## VWS2Te2 (space group P3m1, #156), Bi-for-Te substitution (next to 3 V), 1 of 8 replaced
PBE+D3(BJ) results
substitution energy: 0.82 eV

## Bi3SbTe6 (space group P1), P substituting for Te (site 1 of 6), 1 in 18
PBE+D3(BJ) results
remark: doubtful
substitution energy: 1.18 eV

## TiZrSi2 (space group Pmc2_1, #26), As-for-Si substitution (next to 2 Si, 3 Ti and 4 Zr), 1 of 16 replaced
PBE results
remark: doubtful: it includes the strain energy of another functional's geometry
substitution energy: 0.33 eV

## Si2CGe (space group P3m1), As substituting for C (site 1 of 2), 1 in 8
PBEsol results
substitution energy: -0.40 eV

## 3R-CaSi2 (space group R-3m, #166), As-for-Si substitution, 1 of 32 replaced
PBE results
remark: doubtful: it includes the strain energy of another functional's geometry
substitution energy: -0.19 eV

## HfZrN2 (space group Pm), O substituting for N (site 1 of 6), 1 in 12
r2SCAN results
substitution energy: -1.07 eV

## CdZnGa4O8 (space group F-43m), Ge substituting for Ga, 1 in 8
r2SCAN results
remark: doubtful: it includes the strain energy of another functional's geometry
substitution energy: 2.29 eV

## Zn6S5Se (space group P3m1), Br substituting for S (site 5 of 5), 1 in 20
LDA results
remark: doubtful: it includes the strain energy of another functional's geometry
substitution energy: 1.88 eV

## NiCoVSi3 (space group R3m, #160), Ti-for-vanadium substitution, 1 of 4 replaced
PBEsol results
substitution energy: -0.66 eV

## tetragonal rutile VO2, Sb-for-vanadium substitution, 1 of 8 replaced
PBE results
remark: doubtful: it includes the strain energy of another functional's geometry
substitution energy: 4.48 eV

## Ni2CoS4 (space group Fddd, #70), Bi-for-Co substitution, 1 of 4 replaced
optB88-vdW results
remark: doubtful: it includes the strain energy of another functional's geometry
substitution energy: 2.56 eV

## Nb4AsP3 (space group Pmm2), Si substituting for As, 1 in 4
SevenNet-0 (machine-learned potential) results
substitution energy: 0.26 eV

## Ni2PtCoFe4 (space group P4/mmm, #123), Zn-for-Ni substitution (next to 8 Fe and 4 Pt), 1 of 8 replaced
PBEsol results
substitution energy: -0.10 eV

## Al2PAs (space group R3m), Ge substituting for As, under +1.2% of biaxial strain in the (0001) plane ({111} on the underlying cubic axes), 1 in 7
PBE results
substitution energy: 2.01 eV

## TiHf3N4 (space group Pm-3m, #221), Nb-for-Ti substitution, 1 of 4 replaced
PBE results
remark: doubtful: it includes the strain energy of another functional's geometry
substitution energy: 1.31 eV

## Al2Ga2InSb5 (space group R3m, #160), Sn-for-Sb substitution (next to 1 Al and 3 Ga), 1 of 20 replaced
optB88-vdW results
remark: doubtful: it includes the strain energy of another functional's geometry
substitution energy: 0.69 eV

## Zn4SO3 (space group P-43m), F substituting for O, 1 in 12
SevenNet-l3i5 (machine-learned potential) results
substitution energy: -0.92 eV

## SiGe (space group P1, #1), In-for-Si substitution (site 6 of 6), 1 of 24 replaced
PET-OMat-S (machine-learned potential) results
substitution energy: 0.94 eV

## hcp Cd (space group P6_3/mmc, #194), substitutional Pb impurity, biaxial ε∥ = +2% on (0001), doping level 1/36
PBEsol results
remark: doubtful: it includes the strain energy of another functional's geometry
substitution energy: 1.03 eV

## GaAl3Be2O8 (space group Pm, #6), Si-for-Al substitution (site 2 of 3), 1 of 9 replaced
PBE results
substitution energy: 2.62 eV

## ζ′-SnAu5 (space group R32, #155), In-for-Sn substitution, 1 of 4 replaced
PBE results
remark: doubtful: it includes the strain energy of another functional's geometry
substitution energy: -0.12 eV

## TiTaCN (space group P4/mmm, #123), Sb-for-Ti substitution, 1 of 8 replaced
PBEsol results
remark: doubtful: it includes the strain energy of another functional's geometry
substitution energy: 7.57 eV

## Pa (space group Fm-3m), Ta substituting for Pa, 1 in 27
r2SCAN results
substitution energy: 1.00 eV

## MgCdBr2I2 (space group Pmm2, #25), Te-for-I substitution (next to 2 Cd), 1 of 8 replaced
LDA results
remark: doubtful
substitution energy: 2.05 eV

## spinel Al2CdO4, Zn-for-Cd substitution, 1 of 8 replaced
PBEsol results
remark: doubtful: it includes the strain energy of another functional's geometry
substitution energy: -1.24 eV

## delafossite InAgO2, Cl-for-O substitution, 1 of 14 replaced
PBEsol results
substitution energy: 2.00 eV

## GeSiN2O (space group P2_1, #4), Al-for-Si substitution, 1 of 6 replaced
MACE-MPA-0 (machine-learned potential) results
substitution energy: 0.27 eV

## ZnGeN2 (space group P3m1, #156), Fe-for-Ge substitution, 1 of 9 replaced
PBEsol results
remark: doubtful: it includes the strain energy of another functional's geometry
substitution energy: 0.97 eV

## NbTaP2 (space group Imm2, #44), Si-for-P substitution (next to 4 Nb and 2 Ta), 1 of 18 replaced
PBEsol results
substitution energy: 1.55 eV

## Ga4Al2P3As3 (space group P3m1), Si substituting for P (site 3 of 3), 1 in 9
PET-OMat-S (machine-learned potential) results
substitution energy: 1.61 eV

## face-centered cubic Ru, substitutional Ni impurity, 1 of 27 replaced
r2SCAN results
substitution energy: 0.20 eV

## CsHClF (space group Ima2), O substituting for Cl, 1 in 8
PBEsol results
substitution energy: 2.11 eV